Compound	Case	Method	Remark	Onset energy of the oxygen K-edge NEXAFS spectrum at the 0.25 Mb level [eV]	Center of gravity of the O K-edge absorption from 528 to 548 eV [eV]	Oxygen K-edge absorption peak energy (1st of 4 peaks) [eV]	Energy of the 2nd of 4 peaks in the O K-edge XANES [eV]	O K-edge XANES peak position (peak 3 of 4) [eV]	Position of the 4th of 4 absorption peaks at the O K edge [eV]
amorphous InGaZnO4 of low density (4.75 g/cm³)	O atom (neighbours In at 2.07 Å (which has 5 O), Zn at 2.13 Å (5 O), In at 2.22 Å (5 O), In at 2.27 Å (5 O)), defect-free, quenched sample 1, 1 eV broadening, energy scale calibrated to ZnO's measured peak	r2SCAN with a full core hole	such values missed their lab check; a learned potential made the glass	531.14	538.28	532.7	538.1	542.9	545.7